DFT results

| compound | symmetry | case | functional | remark | result |
|---|---|---|---|---|---|
| Sn3S4Se2 | P3m1 | - | HSE06@PBE | - | calculated lowest direct band-gap energy E_dir 1.788 eV |
| GeZn2O3 | C2 | with the lattice vectors of CdZn2O3 | PBE | doubtful | hole effective mass (harmonic mean over directions) 3.579 m_e |
| ordered ZrW0.5Mo0.5S4 | Pm | (001) biaxial strain, ε = +3% | PBE+D3(BJ) | - | cell length a 6.035 Å; lattice parameter b 3.404 Å; unit-cell edge length c 11.76 Å; mass per unit volume 5.025 g/cc; mean nearest-neighbour (NN) spacing 2.461 Å; shortest center-to-vertex distance in the Zr coordination polyhedron 2.542 Å |
| potassium orthostannate (K4SnO4) | P-1 | - | PBEsol | doubtful | hole effective mass (harmonic mean over directions) 4.180 m_e |
| ordered In0.5Ga0.5AlO3 | Cm | (100) biaxial strain, ε = +1.5% | PBE | - | cell volume per atom 11.3 Å^3/atom |
| KZn4PO3 | P-6m2 | - | PBE | - | hole effective mass (harmonic mean over directions) 0.269 m_e |
| NbW2MoS5Te3 | Pm | (001) biaxial strain, ε = -2% | r2SCAN+D3(BJ) | - | cell volume per atom 20.4 Å^3/atom |
| W5Mo2 | Fmmm | (001) biaxial strain, ε = +3% | PET-OMat-S (machine-learned potential) | - | cell volume per atom 16.6 Å^3/atom |